{"formula": "Pt₃Cu₂", "sg": "R3̄m, no. 166", "xc": "PBEsol", "lowest optical phonon at the zone centre (negative if imaginary) [cm⁻¹]": 47.21}
{"formula": "IrCo2", "sg": "P-6m2", "xc": "r2SCAN", "remark": "not the ground state; doubtful", "lowest optical phonon at the zone centre (negative if imaginary) [cm⁻¹]": 58.36}
{"formula": "NbS2F2", "sg": "P-1", "xc": "PET-MAD-S 1.6+D3(BJ) (machine-learned potential)", "lowest optical phonon at the zone centre (negative if imaginary) [cm⁻¹]": 113.3}
{"formula": "Y₃Ir₂AgIn₃", "sg": "P6̄2m, no. 189", "xc": "PET-OMat-S (machine-learned potential)", "lowest optical phonon at the zone centre (negative if imaginary) [cm⁻¹]": 62.99}